According to r2SCAN+rVV10, C8H12MgN2O8 [P21/c, no. 14] has a band gap pressure coefficient of -11.4 meV/GPa, a calculated volume deformation potential of the band gap aV of 0.34 eV, a calculated direct-gap volume deformation potential aV of 0.70 eV and an incompressibility K of 29.5 GPa.
At the r2SCAN+rVV10 level, C6H18I6N2Pb [P21/c, no. 14] shows a band gap pressure coefficient of -50.8 meV/GPa, a calculated volume deformation potential of the band gap aV of 0.70 eV, a calculated direct-gap volume deformation potential aV of 0.62 eV and an incompressibility K of 13.8 GPa.